Simulation summary

crystal, symmetry, system, method, remark, result
La₂AuAl₇, "P4mm, tetragonal", -, r2SCAN, -, volume 21.0 Å³ per atom
ZrVBi, "I4/mmm, tetragonal", at the lattice parameters of ZrVSb, SevenNet-l3i5 (machine-learned potential), without LO-TO splitting, top optical phonon 279 cm⁻¹
Zn₂Cd₂SeTe₃, "C2, monoclinic", -, PBEsol, -, energy of formation -0.44 eV per atom
MgPtNiZn, "I4̄m2, tetragonal", -, PBEsol, -, density of states within about 0.2 eV of the Fermi level 0.305 states/eV per atom; mean Fermi velocity 7.904 10⁵ m/s; shear modulus (Hill average) 59.54 GPa; Young's modulus (Hill average) 157.7 GPa; elastic constant C11 204.3 GPa; elastic constant C12 111.9 GPa
AgPN₂, "I4̄2d, tetragonal", -, GAM, -, elastic constant C13 136.6 GPa; elastic constant C33 242.2 GPa; elastic constant C44 115.8 GPa; Poisson's ratio (Hill average) 0.280; longitudinal speed of sound in a polycrystal 6.878 km/s; transverse speed of sound in a polycrystal 3.800 km/s
BaP3, C2/m, "+3% biaxial strain in the (100) plane, other dimensions held", LDA, -, computed smallest direct gap 0.720 eV
Cu4Si, I4/m, +0.75% uniaxial strain along [001], HSE06, -, volume 12.0 Å³ per atom
gamma′-Ni₃Al, -, (110) in-plane biaxial strain of +1.2%, HSE06, -, volume 11.3 Å³ per atom
Ta₂TiSi₃C₆, "P3m1, trigonal", [0001]–[112̄0] shear strain: +2.4%, PBEsol, -, density of states within about 0.4 eV of the Fermi level 0.310 states/eV per atom; energy relative to the unstrained cell 0.969 meV/atom; shear stress 1.087 GPa
zinc-blende AlAs, F-43m, +3% shear strain between [001] and [110], PBEsol+SOC, -, energy relative to the unstrained cell 3.301 meV/atom; shear stress 1.538 GPa
TiRu₂RhAl₂, "Cmmm, orthorhombic", -, HSE06, -, lowest optical phonon at the zone centre (negative if imaginary) 142.5 cm⁻¹
Mg₃ZnO₄, "P3m1, trigonal", (0001) in-plane biaxial strain of -0.75%, rigid-ion Morse (force field), -, volume 11.9 Å³ per atom